Calculated properties

| Formula | Case | Functional | Remark | Thermodynamic energy threshold E_thr at 0 K [eV] |
|---|---|---|---|---|
| gas-phase dissociative ionization e⁻ + Te(NMe2)(OH) → Te(OH) + NMe2⁺ (rearranged) + 2 e⁻ | - | r2SCAN-D4//ωB97X-D3(BJ) | not checked against measurements | 7.76 |
| gas-phase dissociative electron attachment e⁻ + LaH(NMe2)2 → La(NMe2)2⁻ + H | - | r2SCAN-D4//ωB97X-D3(BJ) | not checked against measurements | 2.37 |
| gas-phase dissociative ionization e⁻ + CoCp(CO)(NMe3) → CoCp(CO) + NMe3⁺ + 2 e⁻ | - | ωB97M-V//ωB97X-D3(BJ) | not checked against measurements; a ground state's spin is unsure | 8.39 |
| gas-phase dissociative ionization e⁻ + SeH(OSiMe3) → SeH⁺ + OSiMe3 + 2 e⁻ | - | ωB97M-V//ωB97X-D3(BJ) | not checked against measurements | 12.41 |
| gas-phase dissociative ionization e⁻ + CrO2(OH)(OtBu) → CrO(OH)(OtBu)⁺ + O + 2 e⁻ | - | r2SCAN-D4//ωB97X-D3(BJ) | not checked against measurements; the double hybrid and the other functionals disagree | 13.21 |
| gas-phase dissociative electron attachment e⁻ + CrO2(OiPr)2 → CrO(OiPr)2⁻ + O | - | ωB97M-V//ωB97X-D3(BJ) | not checked against measurements; the double hybrid and the other functionals disagree | 2.25 |
| gas-phase dissociative electron attachment e⁻ + NbCl4(OSiMe3) → NbCl3(OSiMe3) + Cl⁻ | - | r2SCAN-D4//ωB97X-D3(BJ) | not checked against measurements | -0.14 |
| the gas-phase ion-pair formation e⁻ + YEt2(OH) → YEt2⁺ + OH⁻ + e⁻ | - | r2SCAN-D4//ωB97X-D3(BJ) | not checked against measurements | 8.85 |
| gas-phase dissociative ionization e⁻ + MnCp(CO)(PF3) → Mn(CO)(PF3)⁺ + Cp + 2 e⁻ | - | ωB97M-V//ωB97X-D3(BJ) | not checked against measurements; a ground state's spin is unsure | 10.04 |
| gas-phase dissociative electron attachment e⁻ + SiF3(NEt2) → SiF2(NEt2) + F⁻ | - | CCSD(T)//ωB97X-D3(BJ) | not checked against measurements | 3.71 |
| the gas-phase dissociative ionization e⁻ + Mn(CF3)(CO)4 → Mn(CO)4⁺ + CF3 + 2 e⁻ | - | PBE0-D3(BJ)//ωB97X-D3(BJ) | not checked against measurements; a ground state's spin is unsure | 9.51 |
| gas-phase dissociative ionization e⁻ + Ni(allyl)(hfac) → Ni(allyl)⁺ + hfac + 2 e⁻ | hfac: hexafluoroacetylacetonato | PBE0-D3(BJ)//ωB97X-D3(BJ) | not checked against measurements | 11.59 |
| gas-phase dissociative ionization e⁻ + Fe(C6H6)(C4H6) → Fe(C6H6) + 1,3-C4H6⁺ + 2 e⁻ | ligand: butadiene | B2GP-PLYP-D3(BJ)//ωB97X-D3(BJ) | not checked against measurements; the double hybrid and the other functionals disagree | 12.64 |
| gas-phase dissociative ionization e⁻ + BCl2(iPr-amd) → BCl2⁺ + iPr-amd + 2 e⁻ | iPr-amd: N,N'-diisopropylacetamidinato | B2GP-PLYP-D3(BJ)//ωB97X-D3(BJ) | not checked against measurements | 12.78 |
| gas-phase dissociative electron attachment e⁻ + TeMePh → TePh⁻ + CH3 | - | ωB97M-V//ωB97X-D3(BJ) | not checked against measurements | 0.09 |
| gas-phase ion-pair formation e⁻ + ZrF2(NMe2)2 → ZrF2(NMe2)⁻ + NMe2⁺ (rearranged) + e⁻ | - | PBE0-D3(BJ)//ωB97X-D3(BJ) | not checked against measurements | 9.03 |
| the gas-phase dissociative electron attachment e⁻ + La(NH2)(OiPr)2 → La(OiPr)2⁻ + NH2 | - | r2SCAN-D4//ωB97X-D3(BJ) | not checked against measurements | 3.12 |
| reaction MoO2Cl2(thf)(g) + e⁻ → MoO2Cl(thf)(g) + Cl⁻(g) | thf: tetrahydrofuran | ωB97M-V//ωB97X-D3(BJ) | not checked against measurements | -0.32 |
| the gas-phase ion-pair formation e⁻ + Mg(NHMe)(NEtMe) → Mg(NEtMe)⁻ + NHMe⁺ (rearranged) + e⁻ | - | CCSD(T)//ωB97X-D3(BJ) | not checked against measurements | 8.05 |
| gas-phase dissociative ionization e⁻ + Pt(MeCp)HMe2 → Pt(MeCp)HMe⁺ + CH3 + 2 e⁻ | - | ωB97M-V//ωB97X-D3(BJ) | not checked against measurements | 9.23 |
| dissociative ionization of gas-phase PH2(NiPr2) by electron impact to give PH(NiPr2)⁺ + H + 2e⁻ | - | ωB97M-V//ωB97X-D3(BJ) | not checked against measurements | 9.39 |
| the gas-phase dissociative electron attachment e⁻ + SnMe3(NSi2H6) → SnMe3⁻ + NSi2H6 | - | CCSD(T)//ωB97X-D3(BJ) | not checked against measurements | 2.28 |
| gas-phase DEA reaction FeCl2(CO)2 + e⁻ → FeCl(CO)2⁻ + Cl | - | CCSD(T)//ωB97X-D3(BJ) | not checked against measurements; a large triples correction | 1.28 |
| gas-phase dissociative ionization e⁻ + SnMe2(tBu) → SnMe2⁺ + tBu + 2 e⁻ | - | CCSD(T)//ωB97X-D3(BJ) | not checked against measurements | 9.13 |
| gas-phase dissociative ionization e⁻ + SiCl3(NEt2) → SiCl3 + NEt2⁺ (rearranged) + 2 e⁻ | - | CCSD(T)//ωB97X-D3(BJ) | not checked against measurements | 9.38 |
| gas-phase dissociative electron attachment e⁻ + RuH(iPr-amd)(CO)2 → Ru(iPr-amd)(CO)2⁻ + H | iPr-amd: N,N'-diisopropylacetamidinato | ωB97M-V//ωB97X-D3(BJ) | not checked against measurements | 1.21 |
| gas-phase dissociative electron attachment e⁻ + SnEt2Cl2 → SnEtCl2⁻ + C2H5 | - | CCSD(T)//ωB97X-D3(BJ) | not checked against measurements | -0.33 |
| gas-phase dissociative ionization e⁻ + BMe2(CH2SiMe3) → BMe2⁺ + CH2SiMe3 + 2 e⁻ | - | r2SCAN-D4//ωB97X-D3(BJ) | not checked against measurements | 10.27 |
| the gas-phase dissociative electron attachment e⁻ + RuH(iPr-amd)(CO)2 → RuH(CO)2⁻ + iPr-amd | iPr-amd: N,N'-diisopropylacetamidinato | r2SCAN-D4//ωB97X-D3(BJ) | not checked against measurements | 2.39 |
| electron-induced cleavage of a free TiCl3(NCO) molecule into neutral TiCl3, the NCO⁺ fragment ion and 2 outgoing electrons | - | CCSD(T)//ωB97X-D3(BJ) | not checked against measurements; some of this molecule's thresholds have a large triples correction | 15.88 |
| ion-pair production in the gas phase (e + Cr(CO)5(PH3) → PH3⁺ + Cr(CO)5⁻ + e) | - | r2SCAN-D4//ωB97X-D3(BJ) | not checked against measurements | 8.80 |
| gas-phase dissociative electron attachment e⁻ + Ga(OH)(Me-amd)2 → Ga(Me-amd)2 + OH⁻ | Me-amd: N,N'-dimethylacetamidinato | PBE0-D3(BJ)//ωB97X-D3(BJ) | not checked against measurements | 2.87 |